formula & space group & functional & shifted charge neutrality level (CNL) above the VBM [eV] \\
\hline
Ca₄As₂S & #122 & derived from HSE06 and from an estimate of the branch point (r2SCAN+rVV10) & 0.752 \\
In₂CdGeN₄ & #121 & derived from HSE06 and from an estimate of the branch point (r2SCAN) & 1.794 \\
GaCdON & #29 & derived from HSE06 and from an estimate of the branch point (r2SCAN) & 2.222 \\
Cd₃Te₂S & #9 & derived from HSE06 and from an estimate of the branch point (r2SCAN) & 1.186 \\